Na2Cd2AsP (P-4m2, no. 115) by DFT-LDA -> energy of mixing from NaCdAs and NaCdP in the F-43m structure 2.989 meV/atom
Na4Cd4AsP3 (P-43m, no. 215) by LC-ωPBE (remark: doubtful: it includes the strain energy of another functional's geometry) -> energy of mixing from NaCdAs and NaCdP in the F-43m structure 2.501 meV/atom